Simulation summary

DFT-r2SCAN predicts that HfNiRhZn (F-43m, no. 216) has a closest Hf–Ni contact distance of 2.66 angstrom, a closest Hf–Rh contact distance of 2.66 angstrom and a closest Ni–Zn contact distance of 2.66 angstrom.
DFT-r2SCAN predicts that RaAgF4 (I4/mcm) has a closest Ag–F contact distance of 2.09 angstrom and a closest Ra–F contact distance of 2.74 angstrom.